| Compound | Symmetry | Theory | Result |
|---|---|---|---|
| BaRe₂Os₄B₂ | I4/mmm | BEEF-vdW | average volume per atom 17 Å3/atom |
| SrLa₇Ni₄Se₈S₈ | Cm | DFT (PBEsol) | average volume per atom 21 Å3/atom |
| Li₄B₃C₅ | P6₃/mmc | r2SCAN meta-GGA | net magnetic moment μ 0.0 μB/atom |
| Cu₃GeS₄ (2 3 0) | Pmn2₁ | r2SCAN+rVV10 | surface energy per unit area 0.6 J m-2 |